Calculated properties

compound, symmetry, system, theory, remark, result, lab value
Nb8C3N3, C222, -, PW91, -, "near-Fermi-level density of states (DOS, window half-width ≈ 0.4 eV) 0.448 states/eV per atom", -
orthorhombic WCr2Si6 (001), C222, thickness t = 12.8 Å, SevenNet-0 (machine-learned potential), -, specific surface energy 1.5 J m⁻², -
tetragonal LaSi2TaO8 (100), I-4m2, thickness t = 10.3 Å, DFT (r2SCAN), -, ionisation energy 7.2 eV, -
stranskiite (CuZn2As2O8), -, "(001) face, thickness t = 6.3 Å", r2SCAN+D3(BJ), -, E_vac − E_CBM 6.2 eV, -
tetragonal Ag2Cu2Al, I4mm, -, DFT (PBEsol), -, "near-Fermi-level density of states (DOS, window half-width ≈ 0.4 eV) 0.267 states/eV per atom", -
rhombohedral GaAlIn2O6, R3, -, DFT (PBEsol), -, directionally averaged hole effective mass (harmonic mean) 1.606 m_0; Voigt–Reuss–Hill shear modulus 86.75 GPa; modulus of elasticity (Hill average) 224.1 GPa; C11 348.0 GPa; C12 157.1 GPa; C13 99.24 GPa, -
2H epsilon-GaSe, -, "free-standing 2D crystal, 2 layers thick", HSE06@PBE, -, "calculated direct gap Eg,dir 2.278 eV", "bulk GaSe (ε, P-6m2): smallest direct gap = 2.13 eV (single crystal, 4.2 K, magneto-optical absorption)"
LiNbO3-type MnSnO3, -, "substitutional Ge on the Sn site, 1 of 8 replaced", DFT (PBEsol), doubtful, "near-Fermi-level density of states (DOS, window half-width ≈ 0.4 eV) 0.093 states/eV per atom", -
ScAlB2N4, P3m1, -, DFT (PBE), doubtful: the cell and its end members may not have kept one structure, alloy formation enthalpy from the P3m1 parent compounds AlBN2 and ScBN2 26.00 meV/atom, -
yuanjiangite (AuSn), -, "neutral Sn vacancy, 32-atom host supercell, Au-rich regime", DFT (PBEsol), -, formation energy 1.2 eV, -
trigonal MoSSe, P-3m1, "free-standing 2D crystal, thickness 1 layer", PBE+D3(BJ), doubtful, ionisation energy 5.2 eV, -
1T-HfSe2, P-3m1, "Nb substituting for Hf, 1 in 9", DFT (PBE), "doubtful: the moment doesn't fit the electron count, so bands are partly filled on this k-mesh", total spin magnetic moment of the cell 0.634 μ_B; largest local magnetic moment (spin contribution) 0.444 μ_B, -
monoclinic In3GaSe3S, Cm, "free-standing 2D crystal, 2 layers thick", PBE+D3(BJ), -, ⟨dNN⟩ 2.545 Å; height difference Δz between the highest and lowest atoms 13.50 Å; avg. interlayer spacing 8.191 Å, -
α-quartz GeO2, P3_121, -, DFT (LDA), -, a 4.877 Å; unit-cell parameter c 5.641 Å; ρ 4.486 g/cm3; ⟨dNN⟩ 1.755 Å; separation of the closest pair of atoms 1.755 Å, "a = 4.984, c = 5.648 Å (α-quartz type), density = 4.2797 g/cm³ (α-quartz type, 299 K, X-ray density)"
YSc5N6, C2/m, -, PET-OMAD-S (machine-learned potential), -, cell volume per atom 12 Å³ per atom, -
Ta3CrTe8, -, free-standing 2D crystal, DFT (r2SCAN), not the ground state, work function φ 4.9 eV, -
orthorhombic BaSrF2Cl2 (110), Imma, thickness t = 6.5 Å, HSE06@PBE, -, E_vac − E_CBM 1.3 eV, -
SnBiSbTe4, C2/m, -, DFT (r2SCAN), -, directionally averaged hole effective mass (harmonic mean) 0.156 m_0, -
SnMgO2, Aem2, "sheet, 1 layer", DFT (LDA), -, E_vac − E_CBM 3.5 eV, -
Mn5Si3-type Y5Si3, -, "substitutional In on the Si site, 1 of 12 replaced", DFT (r2SCAN), doubtful: it includes the strain energy of another functional's geometry, substitution energy 0.9 eV, -
rhombohedral Al2PAs (11-20), R3m, thickness t = 7.9 Å, PBE+D3(BJ), doubtful: it includes the strain energy of another functional's geometry, specific surface energy 1.0 J m⁻², -
HfSnS2Se2, Pm, "sheet, 1 layer", PBE+D3(BJ), -, formation enthalpy -0.8 eV per atom, -
cubic SrZrO3, Pm-3m, "substitutional Ta on the Zr site, 1 of 8 replaced", DFT (r2SCAN), -, calculated maximum gap around the Fermi energy 3.658 eV; calculated energy gap between occupied and unoccupied states 0.000 eV, -
NiAgCu4, Cm, -, EAM (force field), doubtful: it relaxed to a cell whose proportions differ from the given one's by over 8%, lowest zone-center optical phonon frequency (negative if imaginary) 99.88 cm^-1, -